isolated TiO<sub>2</sub>(101) slab of 6 cation layers cleaved from bulk anatase (I41/amd), 2×1, no adsorbates, 1 Be_Ti + 1 V_O / 39 Å², dopants mid-film
functional: r²SCAN+rVV10
remark: not checked against measurements
mean Δ bond vector, doped vs undoped, cation layer 1 from the surface, symmetrized over both faces: 0.03 Å
mean Δ bond vector, doped vs undoped, cation layer 2 from the surface, symmetrized over both faces: 0.08 Å
mean Δ bond vector, doped vs undoped, cation layer 3 from the surface, symmetrized over both faces: 0.36 Å

substrate-free Hf<sub>0.5</sub>Zr<sub>0.5</sub>O<sub>2</sub> film 6 cation layers thick, cut parallel to the (-111) plane of the monoclinic P21/c crystal, Hf/Zr planar ordering, bare, 1 Mg_Hf and 1 V_O per 44 Å² cell, dopants in the central layers
functional: r²SCAN+rVV10
remark: not checked against measurements
mean Δ bond vector, doped vs undoped, cation layer 1 from the surface, symmetrized over both faces: 0.06 Å
mean Δ bond vector, doped vs undoped, cation layer 2 from the surface, symmetrized over both faces: 0.08 Å
mean Δ bond vector, doped vs undoped, cation layer 3 from the surface, symmetrized over both faces: 0.23 Å

unsupported (111) nanosheet comprising 6 cationic layers of orthorhombic Pca21-ZrO<sub>2</sub>, polar axis: c, cell: 1×2 (92 Å²), adsorbates per cell: 2 OH⁻ on the positive face and 2 H⁺ on the negative, doping per cell: 1 Si_Zr, dopant position: outermost cation layer of the positive face
functional: r²SCAN+rVV10
remark: not checked against measurements; includes a lasting rearrangement of the host
mean doping-induced bond-vector change in cation layer 1 from the positive polar face: 0.54 Å
mean doping-induced bond-vector change in cation layer 2 from the positive polar face: 0.22 Å
mean doping-induced bond-vector change in cation layer 3 from the positive polar face: 0.07 Å
mean doping-induced bond-vector change in cation layer 4 from the positive polar face: 0.03 Å
mean doping-induced bond-vector change in cation layer 5 from the positive polar face: 0.01 Å
mean doping-induced bond-vector change in cation layer 6 from the positive polar face: 0.00 Å

substrate-free Hf<sub>0.5</sub>Zr<sub>0.5</sub>O<sub>2</sub> film 6 cation layers thick, cut parallel to the (-111) plane of the monoclinic P21/c crystal, Hf and Zr in alternate planes, bare, doped with 1 N for O and 1 F for O per 44 Å² cell, dopants in the second cation layer
functional: r²SCAN+rVV10
remark: not checked against measurements
layer-resolved mean bond-vector change on doping, cation layer 1 from the dopant side: 0.13 Å
layer-resolved mean bond-vector change on doping, cation layer 2 from the dopant side: 0.13 Å
layer-resolved mean bond-vector change on doping, cation layer 3 from the dopant side: 0.03 Å
layer-resolved mean bond-vector change on doping, cation layer 4 from the dopant side: 0.01 Å
layer-resolved mean bond-vector change on doping, cation layer 5 from the dopant side: 0.00 Å
layer-resolved mean bond-vector change on doping, cation layer 6 from the dopant side: 0.00 Å

a free-standing (001) film of 6 cation layers cut from antipolar orthorhombic (Pbca) HfO2, indexed on a 10.0 × 5.2 × 5.0 Å cell, bare, doped with 2 Gd for Hf and 1 O vacancy per 52 Å² cell, dopants in the second cation layer
functional: r²SCAN+rVV10
remark: not checked against measurements; includes a move of the O vacancy to the surface
layer-resolved mean bond-vector change on doping, cation layer 1 from the dopant side: 0.66 Å
layer-resolved mean bond-vector change on doping, cation layer 2 from the dopant side: 0.55 Å
layer-resolved mean bond-vector change on doping, cation layer 3 from the dopant side: 0.22 Å
layer-resolved mean bond-vector change on doping, cation layer 4 from the dopant side: 0.04 Å
layer-resolved mean bond-vector change on doping, cation layer 5 from the dopant side: 0.03 Å
layer-resolved mean bond-vector change on doping, cation layer 6 from the dopant side: 0.02 Å